formula, symmetry, system, theory, remark, result
a-SiO₂ terminated by OH at an areal density of 4.1 nm⁻², -, "band of the O-H stretch of weakly hydrogen-bonded OH bonded to Si (one mode per cell) at the reacting site before the step O-H* + O-MoCl4* → (O)2MoCl3* + HCl (earlier: MoCl5 binds at O-H and loses Cl as HCl), 1.5 nm² cell", rev-vdW-DF2, "not checked against measurements; one small patch, and a learned potential made the glass", IR intensity per cell with the field normal to the surface 74 km/mol
cleavage of the Sc–O bond by aqueous F⁻ in the ScCl₂(H₂O)-OSc(OH)₂(H₂O) cluster model of Sc₂O₃, -, "3 further explicit waters, etchant at 1 mol/L, a path on which the metal first binds the new group", ωB97M-V/SMD//B3LYP-D4, "this method missed its lab check; another path, with a much lower barrier, may be taken instead; the metal has fewer neighbors than in many solids, so may react far more easily than its film; the metal may hold too few waters; ωB97M-V's barriers on metals are below measured ones; forms with a further bridge, which can be much lower, were left out", "effective activation Gibbs energy at 25 °C (maximum rise above the lowest preceding minimum, reactants included) 51.1 kJ/mol; log₁₀(k_TST/s⁻¹) per bond (25 °C, [etchant] = 1 M) 3.8"
bare β-Si3N4(0001), -, "C atom (in C8H12Pt; bonded to H, 2 C and Pt) of reacted Pt(MeCp)Me3 (split into C9H15Pt (on N and Si) and H (on N)), coverage 0.67 per nm²", r2SCAN on r2SCAN+rVV10 geometries, "the surface is metastable, as it has a lower form; other products may be lower; less sure, as electrons probably drifted into a level that the hole pulls down", Bader charge of C with the core hole (hole charge included) -1.01 e; increase in the adsorbate's Bader electron population with the core hole (an overestimate of the charge transfer) 0.36
As dangling bond (backed by two Ga) with S in place of the As near the interface of Al2O3 on As-terminated GaAs(001), -, "0.7 Å into the GaAs from interface 1, the upper As-terminated (001) face of GaAs against Al2O3", HSE, one site in one model; this method missed its lab check, "isotropic HFCC (75As) of the atom with the largest spin population, charge state +1 102.6 MHz"
reaction Ni(iPr-amd)2* → Ni(iPr-amd)* + iPr-amd* on Al-terminated NiAl(100), -, "iPr-amd: N,N'-diisopropylacetamidinate", RPBE//rev-vdW-DF2, "an adsorbed state has a lower form, perhaps behind a barrier; the path may rise further; only an estimate, as no saddle converged; the reactant is unbound in this method, so this means little", barrier height from the adsorbed reactant to the transition state 0.34 eV
an O vacancy near the interface of SiO2 on the polar faces of GaN, -, "3.0 Å into the amorphous SiO2 from interface 1, the Ga face, (0001), of GaN against SiO2, total charge 0, reaction: Si-Si + H2O → Si-OH + H-Si", RPBE, one path at one site in one model; may include a change elsewhere in the stack; not checked against measurements, "energy of the reaction-path starting point relative to the neutral site and H₂O at infinite separation 0.28 eV; TS energy referenced to the separated reactants, neutral site and gas-phase H₂O 1.26 eV; EFS relative to neutral site + H₂O(g) -0.58 eV"
interstitial O near the a-Al₂O₃/a-SiO₂ interface, -, "2.6 Å into the amorphous Al2O3 from interface 1, bonded to 1 Al + 1 Si at charge +1, bonded to 1 Al + 1 Si at charge -2, Fermi level at the VBM of amorphous Al2O3, against O2 molecules", r²SCAN, one site in one model; includes a wider rearrangement of the stack; the defect moves or rebonds away from this site; not converged with the cell's size; an unsure charge correction; its depth differs with its charge; not checked against measurements, defect formation energy in charge state -2 1.66 eV
bare W(100), -, "one impact of a neutral 25 eV He atom, incident along the normal, on a line that passes 1.18 Å from W at the top and 1.79 Å from W at the top, slab at 0 K", r2SCAN molecular dynamics, "one trajectory, not a mean", outgoing kinetic energy of the scattered helium projectile 7.10 eV; kinetic energy of reflected helium normalised to its impact energy (E/E0) 28.4 %; angle of reflection θr of He relative to the normal 20 degrees; scattering angle θ of reflected helium (from the direction of incidence) 160 degrees
monoclinic HfO2, P21/c, "W on Hf's site next to interstitial H, net spin 2 μB at charge +1 and 1 μB at charge 0, in a metastable form at charge +1", HISS, such values missed their lab check, Franck-Condon photoionization energy for electron release from charge 0 5.78 eV
a-HfO₂/a-InGaZnO₄ stack, -, O atom (bonded to 2 Zn at 1.87 to 1.92 Å and 1 In at 2.03 Å; 2.5 Å from the defect's centre; 0.4 Å into the amorphous InGaZnO4 from the interface) at an O vacancy (charge +2; 2.4 Å into the amorphous InGaZnO4 from the interface) in a stack, PBEsol ΔSCF on HSE06 geometries, atoms' shifts narrowly missed their lab check; one small model of the interface; includes a wider rearrangement of the stack; atoms move off their sites, "O 1s core-level shift relative to the same atom in the defect-free structure 0.70 eV; O 1s chemical shift due to initial-state effects, relative to the same atom in the defect-free system 0.75 eV; ΔEB^final(O 1s), screening term only, vs. the same atom without the defect -0.05 eV"
single Mo impurity atom in densified SiO₂ glass, -, "charge +1, Fermi level at mid-gap, mean over cells' lowest sites", PBEsol on r2SCAN geometries, not checked against measurements; the glass is a bond-switching model; this method may prefer other sites, solution energy referenced to bulk Mo 5.12 eV; solution energy relative to a free Mo atom -2.00 eV
"AlN(0001), with three F for every four top Al atoms", -, "surface Al atom (bonded to F and 3 N; 1.7 Å below the adsorbate-free surface's top heavy atom) beside intact adsorbed HNMe2, coverage 1.00 per nm²", r2SCAN+rVV10, the slab has an unscreened polarization field; a bond of the surface opens, internuclear distance of the aluminum-fluorine bond 1.66 Å; d_min(Al–N) 1.90 Å; maximum bond distance r_max(Al–N) 1.93 Å
C, "Fd3̄m, No. 227", "O-vacancy complex, net spin 3 μB at charge -1 and 2 μB at charge -2", HISS, the spin is unsure; a lower electronic state was found; such values missed their lab check, emission FWHM at 0 K for hole capture in charge state -2 0.33 eV
single Ni atom adsorbed on Rh(100), -, -, transition-state theory on r2SCAN+rVV10, "this method missed its lab check on barriers; the program warned about an electronic state; the prefactor is assumed, and may be tenfold off", "kex per path, adatom ↔ surface atom (T = 25 °C) 3.5e-10 s⁻¹; kex per path, adatom ↔ surface atom (T = 100 °C) 9.4e-06 s⁻¹; kex per path, adatom ↔ surface atom (T = 250 °C) 1.1 s⁻¹; kex per path, adatom ↔ surface atom (T = 400 °C) 670 s⁻¹"
Pd₂Si, "P6̄2m, No. 189", "vacancy-mediated migration of Be, on Pd's site, paired with a vacancy of Pd, rich limits set by the pure elements or spontaneous vacancies, ignoring other compounds", r²SCAN, "this method missed its lab check; the whole cell distorts, so it may depend on the cell's size; diffusion in real samples may be far faster", Pd-rich activation energy for diffusion via equilibrium vacancies 2.44 eV; Si-rich activation energy for diffusion via equilibrium vacancies 1.41 eV
As vacancy near the As-terminated In₀.₅Ga₀.₅As(001)/Al₂O₃ interface, -, "3.8 Å into the In0.5Ga0.5As from interface 1, the upper As-terminated (001) face of In0.5Ga0.5As against Al2O3, at a site bonded to 2 Ga + 2 In", HSE, one site in one model; one charge is only metastable; the defect moves or rebonds away from this site; includes a wider rearrangement of the stack; not converged with the cell's size; this method missed its lab check, defect transition level (-1/-3) above EV of In₀.₅Ga₀.₅As 0.55 eV; energy from the -1/-3 defect transition level up to the In₀.₅Ga₀.₅As CBM -0.03 eV; (-1/-3) charge transition level above the VBM of amorphous Al₂O₃ 4.61 eV; (-1/-3) charge transition level below the CBM of amorphous Al₂O₃ 0.83 eV
dissociation of adsorbed COH into adsorbed CO and H on the Si/Ti-terminated Ti₅Si₃(0001) surface, -, -, optB88-vdW//rev-vdW-DF2, not checked against measurements; the program warned about an electronic state, "reaction energy relative to isolated adsorbed species, without coadsorbate interactions -2.07 eV"
Si-I, -, "complex of substitutional Te and substitutional Bi, in its lowest form at each charge", DD-r2SCAN, -, "trace of the relaxation volume tensor for q = +1, EF at the VBM 26.9 Å^3; V_rel (q = +1, EF = CBM) 24.2 Å^3; dE_f/dε_∥ ((001) biaxial strain, tension positive, charge state +1, EF = E_VBM) -210 meV/%; minimum ∂E_form/∂ε over orientations, uniaxial tension along [110] with lateral relaxation, charge state +1, Fermi level at Ev -118 meV/%; strain coefficient of the formation energy (tension positive) for uniaxial loading along [110] with free lateral relaxation, most positive over orientations, charge +1, Fermi level at EV -79 meV/%"
non-crystalline GeSe₂, -, "reaction Se-Se + H2 → Se-H + H-Se of one molecule with one Se-Se bond, at one 2.41 Å bond picked for a low transition state, with the attacked Se bonded to 1 Ge and 1 Se, and the leaving Se to 1 Se and 1 Ge at an angle of 96° to the bond", r2SCAN+rVV10, a learned potential made the glass, "theoretical Eg(Γ) before the molecule arrives 1.28 eV; theoretical reactant-state energy gap of the cell at the Gamma point (molecule alongside) 1.28 eV; theoretical Eg (Γ point, TS) 0.91 eV; theoretical zone-centre energy gap of the cell at the product geometry 1.41 eV"
"ZrSSe/PtSe₂ heterobilayer (ZrSSe on top, ordered S-Zr-Se from the bottom) under interlayer sliding from AbC AcB to AbC BaC stacking", -, "sites lettered from the bottom, anions in capitals, strained to a common lattice", DFT-LDA, not checked against measurements, "in-plane lattice constant 3.668 Å; change in the vacuum-to-vacuum electric potential difference, top minus bottom -139.8 mV; 2D ferroelectric polarization (half the magnitude of the out-of-plane dipole change per area on switching) 0.619 pC/m; sliding barrier per cell (AbC BaC start) 26.64 meV per unit cell; energy barrier per unit area for interlayer sliding away from AbC BaC stacking 2.286 meV/Å^2; sliding barrier per cell (AbC AcB start) 4.08 meV per unit cell"
wz-Al₀.₆₇Sc₀.₃₃N with a cation-site Y concentration of 16.7%, -, "(0001) film at -2% biaxial strain, one quasi-random Al24Sc16Y8N48 cell, uniform polarization reversal through the layered hexagonal structure", r²SCAN, not checked against measurements, "energy barrier to polarisation reversal, ΔEb 294.8 meV per formula unit; relative energy of the reversed state (initial state = 0, dopants not redistributed) -1.0 meV per formula unit"
additional B atom in a-Ti₃₅Si₂₂N₄₃, -, "mean over cells, without zero-point energy", PBEsol on rescaled r2SCAN geometries, not checked against measurements; an unconverged hop may be higher; for H in metallic glasses such barriers are mostly above the measured ones; a learned potential made the glass, "apparent activation energy of permeation per atom, α-rhombohedral B reference 1.87 eV"
"reconstructed amorphous InGaZnO₄ with OH, plus 3.4 HF per nm²", -, "recoil ejection of ZnF from the surface, kick along the outward normal to the group ZnF as a whole with ligands that it shared with its neighbours, which has 3 Zn-O and 1 F-Zn bonds to the surface and whose Zn lies 1.29 Å below the highest atom, 1.16 nm² cell at 0 K, one trajectory after a recoil of 8.927 eV", r2SCAN molecular dynamics, "may be off, as the trajectory didn't conserve energy well; a learned potential made the glass", ΔE_pot at 119.8 fs 5.40 eV; ΔE_pot at 154.3 fs 6.09 eV; ΔE_pot at 203.78 fs 5.75 eV
atomic O adsorbed on Al/Co-terminated CoAl(110) precovered with 3.3 Al(CH₃) per nm², -, 0.91 nm² cell, rev-vdW-DF2, the program warned about an electronic state, net Bader charge of the adsorbate -1.50 e; adsorption-induced work function change 0.04 eV; harmonic ν_max of the adsorbate 511 cm^-1